We ran HSE06 on r²SCAN geometries on an O atom (bonded to 2 In, 1 Ga and 1 Zn; 2.73 Å from the defect) at interstitial H (charge -1; as H on metal; nearest metals Zn at 1.7 Å, In at 1.8 Å, Zn at 2.8 Å, In at 2.8 Å and Ga at 2.9 Å) in InGaZnO4 with an amorphous structure (remark: such values missed their lab check; a learned potential made the glass; usually not the lowest form at this charge) and found that its ¹⁷O NMR quadrupolar coupling parameter C_Q is -1.86 MHz.